First-principles data

V4Cr3 [Cm], (010) surface, 5.8 Å film by r2SCAN -> electronic DOS in a window of about ±0.2 eV centered on the Fermi energy 1.347 states/eV per atom
Pt-Cu compound Pt3Cu [R-3m, #166], (11-20)-oriented surface, 4.1 Å film by r2SCAN -> electronic DOS in a window of about ±0.2 eV centered on the Fermi energy 1.877 states/eV per atom
Tl6SePo2 [C2/m, #12] by r2SCAN-L -> electronic DOS in a window of about ±0.2 eV centered on the Fermi energy 0.056 states/eV per atom
Co-Pt compound Co2Pt [Pnma, #62], (100)-oriented surface, 10.3 Å film by LDA -> electronic DOS in a window of about ±0.2 eV centered on the Fermi energy 1.195 states/eV per atom, spin polarisation in the vicinity of the Fermi level -64.69 %, largest local magnetic moment (spin contribution) 1.933 μB
Hf-Pt-Ni-Zn compound HfPtNiZn [I-4m2, #119], (100)-oriented surface, 7.9 Å film by HSE06 -> electronic DOS in a window of about ±0.2 eV centered on the Fermi energy 0.520 states/eV per atom
VWAsP [Pmn21], (010) surface, 11.4 Å film by r2SCAN+SOC -> electronic DOS in a window of about ±0.2 eV centered on the Fermi energy 0.511 states/eV per atom
Y-Pt-Cu compound Y2Pt3Cu [P63/mmc, #194], (10-10)-oriented surface, 9.4 Å film by BEEF-vdW -> electronic DOS in a window of about ±0.2 eV centered on the Fermi energy 0.551 states/eV per atom
gold indium antimonide Au3In5Sb [Imm2, #44] by OFR2 -> electronic DOS in a window of about ±0.2 eV centered on the Fermi energy 0.323 states/eV per atom
palladium germanide Pd2Ge3 [Pnma, #62], (001)-oriented surface, 9.5 Å film by r2SCAN -> electronic DOS in a window of about ±0.2 eV centered on the Fermi energy 0.303 states/eV per atom
Zr-Ni-Zn compound Zr5NiZn4 [P4/mmm, #123], (101)-oriented surface, 9.6 Å film by HSE06 -> electronic DOS in a window of about ±0.2 eV centered on the Fermi energy 0.578 states/eV per atom
TiCo2Al2 [R3m] by HSE06 -> electronic DOS in a window of about ±0.2 eV centered on the Fermi energy 0.313 states/eV per atom, spin polarisation in the vicinity of the Fermi level -24.84 %, largest local magnetic moment (spin contribution) 1.810 μB
Ag-Cu compound AgCu4 [P4/mmm, #123], (110)-oriented surface, 7.6 Å film by HSE06 -> electronic DOS in a window of about ±0.2 eV centered on the Fermi energy 0.251 states/eV per atom
scandium arsenide Sc2As [P4/nmm, #129] by r2SCAN -> electronic DOS in a window of about ±0.2 eV centered on the Fermi energy 0.743 states/eV per atom
MnMoP2 [P63/mmc], (11-20) surface, 6.4 Å film by HSE06 -> electronic DOS in a window of about ±0.2 eV centered on the Fermi energy 0.299 states/eV per atom, spin polarisation in the vicinity of the Fermi level -8.87 %, largest local magnetic moment (spin contribution) 3.100 μB
rhodium manganese telluride RhMn3Te8 [R-3m, #166], freestanding sheet, 2 layers by r2SCAN -> electronic DOS in a window of about ±0.2 eV centered on the Fermi energy 0.353 states/eV per atom, spin polarisation in the vicinity of the Fermi level 46.00 %, largest local magnetic moment (spin contribution) 3.573 μB
PdCu8 [I4/mmm], (100) surface, 11.5 Å film by HISS (remark: doubtful) -> electronic DOS in a window of about ±0.2 eV centered on the Fermi energy 0.216 states/eV per atom
Au-Ag-In compound Au2Ag8In [C2/m, #12], (110)-oriented surface, 7.9 Å film by PBEsol (remark: doubtful) -> electronic DOS in a window of about ±0.2 eV centered on the Fermi energy 0.347 states/eV per atom
Ca-In-Ga compound Ca3InGa [Cmcm, #63], (001)-oriented surface, 7.9 Å film by HSE06 (remark: doubtful) -> electronic DOS in a window of about ±0.2 eV centered on the Fermi energy 0.662 states/eV per atom
Hf4ZrC5 [I4/m], (110) surface, 10.3 Å film by PBEsol -> electronic DOS in a window of about ±0.2 eV centered on the Fermi energy 0.157 states/eV per atom
Rh5Ge2Si [Pbam, #55], (100)-oriented surface, 10.7 Å film by PBEsol -> electronic DOS in a window of about ±0.2 eV centered on the Fermi energy 0.692 states/eV per atom
barium indium germanide Ba3In2Ge2 [Immm, #71], (100)-oriented surface, 11.2 Å film by r2SCAN+SOC -> electronic DOS in a window of about ±0.2 eV centered on the Fermi energy 0.980 states/eV per atom
Ga5N2P2Sb [R3m, #160] by PBEsol (remark: doubtful) -> electronic DOS in a window of about ±0.2 eV centered on the Fermi energy 0.207 states/eV per atom
Ba-Pb compound BaPb3 [R-3m, #166], (0001)-oriented surface, 14.3 Å film by PBEsol -> electronic DOS in a window of about ±0.2 eV centered on the Fermi energy 0.455 states/eV per atom
ScNiCu [Cmcm], (100) surface, 7.9 Å film by PBEsol -> electronic DOS in a window of about ±0.2 eV centered on the Fermi energy 0.672 states/eV per atom
TiMoReS6 [Cm], sheet, 1 layer by HSE06+D3(BJ) -> electronic DOS in a window of about ±0.2 eV centered on the Fermi energy 0.108 states/eV per atom
La5SiTe4 [I4/m] by LDA -> electronic DOS in a window of about ±0.2 eV centered on the Fermi energy 0.530 states/eV per atom
Zr-V-Ga compound ZrV2Ga4 [I4/mmm, #139], (101)-oriented surface, 8.0 Å film by HSE12s -> electronic DOS in a window of about ±0.2 eV centered on the Fermi energy 0.470 states/eV per atom
Ba-Rh-Ni compound Ba2RhNi2 [R-3m, #166], (11-20)-oriented surface, 4.2 Å film by HSE06 -> electronic DOS in a window of about ±0.2 eV centered on the Fermi energy 0.664 states/eV per atom
V-Al compound V2Al3 [P4132, #213], (001)-oriented surface, 8.3 Å film by HSE06 -> electronic DOS in a window of about ±0.2 eV centered on the Fermi energy 0.541 states/eV per atom
Pd-Au-In compound PdAu2In [I-4m2, #119], (100)-oriented surface, 10.3 Å film by PBEsol (remark: doubtful) -> electronic DOS in a window of about ±0.2 eV centered on the Fermi energy 0.467 states/eV per atom
VMo4Ir5 [P4/mmm] by r2SCAN+SOC -> electronic DOS in a window of about ±0.2 eV centered on the Fermi energy 0.667 states/eV per atom
rhodium cobalt antimonide Rh2CoSb [I4/mmm, #139], (100)-oriented surface, 5.9 Å film by HSE06 -> electronic DOS in a window of about ±0.2 eV centered on the Fermi energy 0.502 states/eV per atom, spin polarisation in the vicinity of the Fermi level 4.17 %, largest local magnetic moment (spin contribution) 2.401 μB